First-principles data

low quartz (silica), complex of a Sn substitutional on Si and a Cu interstitial defect (Sn_Si–Cuᵢ), charge 0, spin 1/2, about C1 symmetry, nucleus: Cu with 3 O at 1.97 to 2.05 Å, part of the defect, 3.0 Å from the atom with the most spin by r²SCAN on HSE06 geometries (remark: transition-metal guests' couplings missed their lab check; this charge is never the stable one) → ⁶³Cu isotropic hyperfine constant -37.9 MHz, dipolar ⁶³Cu hyperfine coupling A_dip (A∥ = A_iso + 2A_dip) -9.49 MHz
zincite (zinc oxide), complex of a Cu substitutional on Zn and the O vacancy (CuZn–VO), charge 0, spin 1/2, about Cs symmetry, nucleus: Cu with 3 O at 1.91 to 1.95 Å, part of the defect and with the most spin by r²SCAN on HSE06 geometries (remark: transition-metal guests' couplings missed their lab check; this charge is never the stable one; much of the isotropic part may be the PAW potential's error; the orbital term is left out, and may be large) → ⁶³Cu isotropic hyperfine constant -195 MHz